Calculated properties

crystal	symmetry	case	functional	result
Y$_2$Co$_2$Ru	C2/c, #15	-	r2SCAN	largest atomic magnetic moment 1.80 Bohr magnetons; J$_s$ 0.00 T; magnitude of the spin polarization at the Fermi level 0.00 %; energy gain of the FM state over the most stable alternative spin configuration -23 meV per magnetic atom
Mn$_8$Si	Fmm2, #42	-	r2SCAN	largest atomic magnetic moment 3.62 Bohr magnetons; J$_s$ 0.51 T; magnitude of the spin polarization at the Fermi level 1 %
BiSc$_2$O$_5$	P2$_1$/c, #14	-	r2SCAN+rVV10	calculated minimum direct energy gap 2.08 eV
Sc$_2$Hf$_2$Fe$_5$Co$_3$	P$\bar{6}$m2, #187	-	r2SCAN	net spin moment 1.08 Bohr magnetons per atom
UReO$_6$	P2$_1$, #4	-	r2SCAN+rVV10	calculated energy gap 0.00 eV
CaPb$_2$SnTe$_2$Se$_2$	P4/mmm, #123	-	r2SCAN+rVV10	density 6.70 g/cm^3; E$_{hull}$ (compound itself excluded from the hull) 83 meV per atom; E$_{coh}$ 3.65 eV/atom; density of states at the Fermi energy 0.01 per eV per atom
AgPb$_2$O$_4$	R$\bar{3}$m, #166	-	r2SCAN	E$_f$ -0.77 eV/atom
Ir2AsO5	Pnma	-	r2SCAN	density 9.74 g/cm^3; E$_{hull}$ (compound itself excluded from the hull) 124 meV per atom; E$_{coh}$ 4.81 eV/atom; density of states at the Fermi energy 0.18 per eV per atom
PrZn$_3$MnN$_4$	P$\bar{1}$, #2	-	r2SCAN	atomic volume 12.5 A^3/atom
WCoB	Pnma, #62	-	r2SCAN	E$_f$ -0.37 eV/atom
VSi$_{19}$CN$_{29}$H$_{10}$	P1, #1	-	r2SCAN	net spin moment 0.00 Bohr magnetons per atom
Lu2MnVO6	P21/c	-	r2SCAN+U	density 8.23 g/cm^3; E$_{hull}$ (compound itself excluded from the hull) 29 meV per atom
AgBI$_4$	I$\bar{4}$, #82	-	HSE06	calculated energy gap 3.83 eV
PaMoO$_4$	I4$_1$md, #109	-	r2SCAN	B$_0$ 177 GPa
W$_5$O$_{12}$	Pbcn, #60	-	r2SCAN+U	density 5.90 g/cm^3
BaScCo$_3$	R3m, #160	-	r2SCAN	largest atomic magnetic moment 1.60 Bohr magnetons; J$_s$ 0.34 T; magnitude of the spin polarization at the Fermi level 61 %; energy gain of the FM state over the most stable alternative spin configuration 23 meV per magnetic atom
Y2ZrO5	Pnma	-	r2SCAN	B$_0$ 187 GPa
AgAlZrS4	Imma	-	r2SCAN	atomic volume 20.7 A^3/atom
Ge2S3	Cmcm	-	r2SCAN+rVV10	density 3.28 g/cm^3; E$_{coh}$ 3.82 eV/atom
HB$_3$O$_5$	P2$_1$, #4	(100)-oriented surface	r2SCAN	specific surface energy 0.39 J/m^2
Mn$_3$IrAl	P2$_1$2$_1$2$_1$, #19	(021)-oriented surface	r2SCAN	specific surface energy 1.89 J/m^2
SiB5C	C2/m	-	the RPA on formation and cohesion (on r2SCAN's orbitals)	ΔE$_f$^RPA -0.02 eV/atom; cohesive energy E$_{coh}$ from ACFDT-RPA 5.67 eV/atom
BaNi2TiO6	P-1	-	r2SCAN+U	density 5.85 g/cm^3; E$_{hull}$ (compound itself excluded from the hull) 36 meV per atom; density of states at the Fermi energy 0.04 per eV per atom
HfNiSi	Pnma, #62	(101)-oriented surface, non-spin-polarized	r2SCAN	specific surface energy 2.32 J/m^2
Co2As2O5	P-1	-	PBEsol+DMFT at 600 K	magnetic-ion share of the DMFT DOS at the gap edge where that share is smaller (0 if gapless or if a wide band sets the gap) 8 %
Ge$_3$MoN$_3$	P2$_1$/c, #14	-	r2SCAN	E$_f$ -0.18 eV/atom
Sc$_2$Ni$_3$Si	P6$_3$/mmc, #194	-	r2SCAN	E$_f$ -0.73 eV/atom
Mg$_6$Ni$_3$Fe$_2$O$_{12}$	C2/m, #12	-	r2SCAN+U	net spin moment 0.00 Bohr magnetons per atom
Sr$_2$Zn$_2$SnN$_4$	R$\bar{3}$m, #166	-	HSE06	calculated minimum direct energy gap 1.55 eV
Ti$_7$Ga	Fm$\bar{3}$m, #225	-	r2SCAN	density 4.97 g/cm^3; E$_{hull}$ (compound itself excluded from the hull) 93 meV per atom; E$_{coh}$ 4.53 eV/atom; density of states at the Fermi energy 1.11 per eV per atom
BiSnTe$_3$	P$\bar{3}$1m, #162	-	r2SCAN+rVV10	density 6.53 g/cm^3; E$_{coh}$ 2.91 eV/atom
Cu$_2$O(O$_2$)(SeO$_3$)	P$\bar{1}$, #2	-	r2SCAN+rVV10	calculated minimum direct energy gap 0.52 eV